AcOI (space group P4/nmm, tetragonal); DFT-HSE06; theoretical band gap: 4.81 eV
RaPt$_2$ (space group Fd$\bar{3}$m, cubic); DFT-r2SCAN; theoretical band gap: 0.00 eV
SrHgSiTe$_4$ (space group I222, orthorhombic); DFT-HSE06; theoretical band gap: 0.80 eV
YbAuSb (space group F-43m); DFT-r2SCAN; theoretical band gap: 0.00 eV